First-principles data

Q: What does rigid-ion Morse (force field) give for BaCaSn2O6 (Imm2) (remark: without LO-TO splitting)?
A: The top zone-centre optical mode is 843 cm^-1.